DFT results

crystal  space group  functional  volumetric mass density [g/cm³]  mean NN distance [Å]  unit-cell parameter a [Å]  unit-cell parameter c [Å]  average of the 6 shortest interatomic distances from the P site [Å]
Y₂PTe₂S  #164  r2SCAN meta-GGA  5.558  2.814  3.956  10.94  2.905